First-principles data

crystal & symmetry & system & method & remark & result \\
\hline
CuPd & Pm-3m & in tension along [111], other stresses relaxed & PBEsol & past the first instability in r2SCAN & true tensile stress (at 25% tensile strain) 18.2 GPa \\
H-saturated diamond(100)-(2×1) dimer rows, one H per dimer atom & - & etch step (*C)CH3 + H(g) → *C• + CH4(g) (H• breaking the last C-C back bond; once the site has reacted with 2 H2), 1.01 nm² slab cell & RPBE//r2SCAN+rVV10 & not checked against measurements & adsorption energy before reaction (negative if bound) 0.08 eV; reaction energy (from the separated reactants to the separated products) -4.64 eV; reaction energy (from the separated reactants to the adsorbed products, before desorption) -4.54 eV; desorption energy of the gaseous product -0.10 eV \\
HfO2 & Pca21 & N on O's site next to interstitial H, charge -1, spin 1/2, on the O site with 3 Hf at a mean 2.10 Å, about C1 symmetry, nucleus: Hf with 7 O at 2.06 to 2.22 Å, 3.54 Å from the atom with the most spin & PBEsol on HSE06 geometries & hardly checked against measurements for such a metal; this charge is never the stable one; the electron may be partly the host's own; the orbital term is left out, and may be large; the isotropic part lacks core polarization & isotropic ¹⁷⁷Hf hyperfine coupling a 30.1 MHz; axial ¹⁷⁷Hf hyperfine coupling b (A∥ = a + 2b) -1.19 MHz \\
c-BN & - & H$_\text{i}$–Mg$_\text{B}$ center, charge 0, atom: N with 3 B at 1.50 to 1.51 Å and 1 Mg at 1.82 Å, 1.8 Å from the defect & HSE06 ΔSCF on r2SCAN geometries & such values missed their lab check & core-level N 1s binding-energy shift (relative to the perfect crystal) -1.44 eV \\
amorphous In-Ga-Zn oxide (In:Ga:Zn = 3:2:1) & - & Ga atom (bonded to 4 O; 3.15 Å from the defect) at interstitial H (charge -1; as H on metal; nearest metals Zn at 1.8 Å, In at 1.9 Å, Ga at 2.6 Å, Ga at 3.0 Å and In at 3.0 Å) & HSE06 on r2SCAN geometries & such values missed their lab check; a learned potential made the glass; usually not the lowest form at this charge & quadrupole coupling C_Q of ⁷¹Ga -12.3 MHz \\
α-Al$_{2}$O$_{3}$ & R$\bar{3}$c, no. 167 & Mg$_\text{Al}$–Cl$_\text{O}$ center, charge +1, spin 1/2, about C1 symmetry, nucleus: O with 3 Al at 1.85 to 1.96 Å and 1 Mg at 2.22 Å, 2.65 Å from the atom with the most spin & HSE06 & this charge is never the stable one & principal ¹⁷O hyperfine value (smallest in size) 0.80 MHz; principal ¹⁷O hyperfine value (middle in size) 0.85 MHz; principal ¹⁷O hyperfine value (largest in size) -14.8 MHz; core-polarization part of the isotropic ¹⁷O hyperfine coupling 4.06 MHz \\
the reaction SiH2I2* → SiH2I* + I* on Co/Si-terminated CoSi(100) precovered with 2.6 acac per nm² & - & 1.56 nm² cell, acac: acetylacetonate & harmonic transition-state theory on RPBE//rev-vdW-DF2 & the layer rearranges into a higher form than its reference, and a lower one may exist & log10 of the backward rate constant in s⁻¹ (300 °C, per site at unit coverages) 6.2 \\
amorphous Ga2O3 & - & O vacancy holding one H (charge 0; as H on metal; the missing O was bonded to 3 Ga; nearest metals Ga at 1.9 Å, Ga at 2.1 Å, Ga at 2.3 Å, Ga at 3.1 Å and Ga at 3.1 Å) & LAK on r2SCAN geometries & not checked against measurements; a learned potential made the glass; this form is never the stable one in HSE06 & standard deviation of the whole ESR pattern from In, Ga and H hyperfine splittings 157.6 mT; standard deviation of the whole ESR pattern from In, Ga and H hyperfine splittings (without the nucleus that adds most) 19.0 mT; participation ratio of the spin (as a share of a cell of about 180 atoms) 0.027 \\
Al & Fm$\bar{3}$m, no. 225 & complex of substitutional Cu_Al with off-centre S_Al, supercell with 108 lattice sites & PBEsol on rescaled r2SCAN geometries & not checked against measurements; may include binding to the vacancy beside S; may not be converged with the k-mesh; only an order of magnitude, with no vibrational entropy & log10 of the equilibrium pairing constant (the pairs' concentration over the product of the lone atoms', all per host atom, in dilute solution at 100 °C) 1.7; log10 of the equilibrium pairing constant (the pairs' concentration over the product of the lone atoms', all per host atom, in dilute solution at 400 °C) 1.5 \\
Ge(100)-(2×1), with one Cl on each dimer atom, after adsorbing 12.5 O per nm² & - & reaction 1/2 O2(g) → O(surface), 1.28 nm² cell & rev-vdW-DF2//r2SCAN+rVV10 & r2SCAN+rVV10 missed its lab check on metals; a rebuilt layer, which a real surface needn't reach & mean reaction energy (from zero up to this coverage) -2.39 eV; mean reaction energy (from 6.2 per nm² up to this coverage) -2.38 eV \\
Si & Fd-3m & interstitial Mo at the Frank partial of vacancy type, Burgers vector 1/3⟨111⟩, line along ⟨110⟩, fault plane (111), core structure: 5/7 ring, with every atom fourfold, one defect per 15.4 Å of line & r2SCAN & - & distance from Mo to its nearest atom (in the bulk, charge 0) 2.44 Å; Löwdin charge of Mo (in the bulk, charge 0) 0.10 e; relaxation volume (in the bulk, charge 0) 3.0 Å³ \\
amorphous SiO$_{2}$ with 4.1 F/nm² & - & ligand transfer F* + GeCl4 → Cl* + GeFCl3, which hands Cl to a top Si atom (originally bonded to 3 O and 1 F), 1.45 nm² slab cell & r2SCAN+rVV10 & one patch of a glass that a learned potential made; the surface is metastable, as it has a lower form & Bader charge of the reacting Si atom at the transition state 3.31 e; Bader charge of the reacting F atom at the transition state -0.81 e; Bader charge of the reacting Ge atom at the transition state 2.06 e; Bader charge of the reacting Cl atom at the transition state -0.63 e \\